Task: estimate the r²SCAN+rVV10 with HSE06 band edges result for Fm-3m Rb2PtCl6(110) on Pm-3m BaZrO3(110).
Answer: valence band offset (Rb2PtCl6 relative to BaZrO3) -0.841 eV and conduction band offset (Rb2PtCl6 relative to BaZrO3) -2.51 eV

Task: estimate the r²SCAN+rVV10 result for Cmcm BaZnOS(010) on Fm-3m SrS(100).
Answer: work of separation 0.363 J/m^2, d_min (film–substrate) 3.12 Å and dipole potential step across the interface 0.398 eV

Task: estimate the r²SCAN+rVV10 result for cubic ScNiSb(110) with a monoclinic ZrS3(001) overlayer.
Answer: work of separation 1.31 J/m^2, d_min (film–substrate) 2.22 Å and dipole potential step across the interface 1.09 eV

Q: What does HSE06 with r²SCAN's spin-orbit shift give for the 2D heterostructure PtS2/PdSe2?
A: The theoretical Eg(PdSe2) is 2.25 eV and the theoretical Eg(PtS2) is 2.62 eV.

Task: estimate the r²SCAN+rVV10 result for hexagonal BaNiO3(10-10) with a cubic Ag(111) overlayer.
Answer: d_min (film–substrate) 2.38 Å and dipole potential step across the interface 2.03 eV

Task: estimate the r²SCAN+rVV10 result for rhombohedral SrSn2As2(0001) with a rhombohedral Sb(0001) overlayer.
Answer: work of separation 0.601 J/m^2, d_min (film–substrate) 3.34 Å and ΔΦ (Sb relative to SrSn2As2) 0.284 eV

Task: estimate the r²SCAN+rVV10 result for P63/mmc NbSe2(0001) on Fm-3m CeO2(111) (remark: this method failed a lab check: work of separation).
Answer: work of separation 0.391 J/m^2

Q: What does r²SCAN+rVV10 give for Immm Ti3B4(001) on Fm-3m Na2Te(111) (remark: this method failed a lab check: work of separation)?
A: The work of separation is 0.423 J/m^2.

Task: estimate the r²SCAN+rVV10 result for cubic SrTiO3(100) with a monoclinic ZnAs2(100) overlayer.
Answer: work of separation 0.667 J/m^2, d_min (film–substrate) 2.02 Å and dipole potential step across the interface 0.324 eV

Task: estimate the r²SCAN+rVV10 result for Fm-3m Co2FeGa(111) on I4/mmm WSi2(110).
Answer: work of separation 4.57 J/m^2, d_min (film–substrate) 2.19 Å and ΔΦ (Co2FeGa relative to WSi2) -0.217 eV

Q: What does r²SCAN+rVV10 with HSE06 band edges give for orthorhombic ZrO2(100) on orthorhombic ScAlN2(010) [wurtzite (10-10)]?
A: The valence band offset (ZrO2 relative to ScAlN2) is -2.22 eV and the conduction band offset (ZrO2 relative to ScAlN2) is -0.933 eV.

Task: estimate the r2SCAN result for Ga2InN3 (Cmc21).
Answer: atomic volume 12.6 Å^3/atom